Calculated properties

r2SCAN meta-GGA predicts that the (111) surface of BaTi6O13 [P-1] (ending in O over 2 O and Ti) has a direction-averaged surface stress (tensile positive) of -0.3 N/m. r2SCAN meta-GGA predicts that a (0 1 0)-oriented surface of SnPtSe [Pca21] (Se termination above Pt, from the bulk band edges) has an electron affinity of 5.2 eV.